## clean (111) surface of iridium, F atom (bonded to Ir of the surface; one of 2 alike) of reacted XeF2 (split into Xe (on Ir) and 2 × F (on Ir)), coverage 0.98 × 10¹⁴ cm⁻²
r2SCAN ΔSCF on r2SCAN+rVV10 geometries results
remark: not checked against measurements; other products may be lower
F 1s binding energy shift relative to F bonded to Xe in gas-phase XeF$_2$ (work function of the adsorbate-free surface added): -3.94 eV
initial-state F 1s chemical shift referenced to Xe-bonded F in the free XeF$_2$ molecule, after adding the surface's pre-adsorption work function: -0.79 eV
final-state relaxation contribution to the F 1s chemical shift from fluorine bonded to xenon in the free XeF$_2$ molecule, vacuum-referenced by adding the adsorbate-free surface's work function: -3.15 eV